Simulation summary

Crystal	Space group	Case	Theory	Remark	Result
Cd3Ga	Cmcm	-	vdW-DF3-opt1	-	near-Fermi-level density of states (DOS, window half-width ≈ 0.4 eV) 0.350 states/eV per atom
TiNbAlC	P-3m1	neutral Ti interstitial, 32-atom cell	PBEsol	-	near-Fermi-level density of states (DOS, window half-width ≈ 0.4 eV) 0.450 states/eV per atom
Cu$_{2}$Yb	P6$_{3}$/mmc	palladium substitutional on copper (PdCu) (site 1 of 2), on 1 of 24 sublattice sites	PBEsol	doubtful: the average over energy may be far from the value at the Fermi level itself, and can even change the other way	near-Fermi-level density of states (DOS, window half-width ≈ 0.4 eV) 2.856 states/eV per atom
Ga$_{4}$Fe	Im$\bar{3}$m	neutral antisite iron on the gallium sublattice (FeGa), cell size N$_{atoms}$ = 25	PBEsol	-	near-Fermi-level density of states (DOS, window half-width ≈ 0.4 eV) 0.581 states/eV per atom; spin polarisation near the Fermi level 3.73 %; total spin magnetic moment of the cell 5.442 μB; largest local magnetic moment (spin contribution) 1.895 μB
Ge$_{7}$Si$_{3}$C$_{6}$	Cm	-	GFN1-xTB (tight binding)	doubtful: this method may have relaxed the cell to another structure than the given one	near-Fermi-level density of states (DOS, window half-width ≈ 0.4 eV) 0.201 states/eV per atom
ZrTi2TaGe2	P4mm	-	vdW-DF-C09	-	near-Fermi-level density of states (DOS, window half-width ≈ 0.4 eV) 0.702 states/eV per atom
MnV$_{2}$Ti	Immm	-	rev-vdW-DF2	-	near-Fermi-level density of states (DOS, window half-width ≈ 0.4 eV) 1.049 states/eV per atom
Al$_{2}$InSc$_{5}$	I4/mcm	-	r²SCAN	-	near-Fermi-level density of states (DOS, window half-width ≈ 0.4 eV) 0.921 states/eV per atom
Al$_{4}$Mg$_{8}$Ca	C2/m	neutral oxygen in an interstitial position (O$_\text{i}$), cell size N$_{atoms}$ = 26	revTPSS	-	near-Fermi-level density of states (DOS, window half-width ≈ 0.4 eV) 0.367 states/eV per atom
Hf4Zn2In5	P2/m	-	HSE06	-	near-Fermi-level density of states (DOS, window half-width ≈ 0.4 eV) 0.286 states/eV per atom; G$_{VRH}$ 61.62 GPa; E$_{Hill}$ 153.2 GPa; highest Γ-point phonon frequency of the simulation cell 207.9 cm^-1; isotropic Poisson ratio (VRH) 0.243; longitudinal wave velocity of the polycrystalline aggregate 4.176 km/s
Al$_{5}$Co$_{2}$RhRu$_{2}$	Pm	-	LDA	-	near-Fermi-level density of states (DOS, window half-width ≈ 0.4 eV) 0.525 states/eV per atom
Zn$_{2}$AgMg$_{5}$	I4/mcm	cadmium substitutional on zinc (CdZn), 12.5% Cd substitution	N12	-	near-Fermi-level density of states (DOS, window half-width ≈ 0.4 eV) 0.326 states/eV per atom